DFT results

Compound	Symmetry	Theory	Result
SbBAs₂	P3̄m1, #164	r2SCAN+rVV10	near-Fermi-level density of states (DOS, window half-width ≈ 0.2 eV) 0.340 states/eV per atom
MnFe₂Pt₄Ni₅	Pmm2, #25	DFT-LDA	atomic volume 12.1 Å³/atom